Computed values

1. low-cristobalite SiO2(101) (single-silanol coverage: 4.9 nm⁻²), band of the O-H stretch of OH bonded to Si (one mode per cell) at the reacting site after the step O-H* + SiH2I2 → O-SiH2I* + HI, slab model with a cell area of 1.6 nm²: DFT-PBEsol (remark: such values missed their lab check in r2SCAN+rVV10; the product may have lower forms) harmonic wavenumber 3735 cm-1